Simulation summary

Q: What does hybrid DFT (HSE06) give for ordered Hg₀.₂₅Zn₀.₇₅S₀.₂₅Se₀.₇₅ (P3m1)?
A: The formation energy is -0.72 eV per atom.

Task: estimate the DFT (PBEsol) result for Si₄S₇O (P1) (lattice parameters set to Ge₄S₇O values) (remark: without LO-TO splitting).
Answer: highest zone-center phonon 963 cm⁻¹

Q: What does hybrid DFT (HSE06) give for Mo₂WH₃ (molybdenum tungsten hydride) (Cmcm)?
A: The bulk modulus is 303 GPa.

Task: estimate the hybrid DFT (HSE06) result for MnAgGa intermetallic (P6₃/mmc) (remark: doubtful).
Answer: volume 17.1 Å³ per atom

Q: What does OFR2 give for WRh7 (Fm-3m)?
A: The volume is 13.8 Å³ per atom.

Task: estimate the DFT (PBEsol) result for ZrCu₂Ga intermetallic (Fm3̄m).
Answer: formation energy -0.33 eV per atom

Q: What does TM give for Ag₂Cu intermetallic (I4/mmm)?
A: The volume is 15.0 Å³ per atom.

Q: What does DFT (r2SCAN) give for ordered Mg₀.₂Cd₀.₆Hg₀.₂S (R3m)?
A: The lowest optical phonon at the zone centre (negative if imaginary) is 22.37 cm⁻¹, the mean lattice thermal conductivity at 300 K is 2.880 W/(m K), the lattice thermal conductivity across the c axis at 300 K is 3.836 W/(m K) and the mean lattice thermal conductivity at 300 K with a single isotope of each element is 2.958 W/(m K).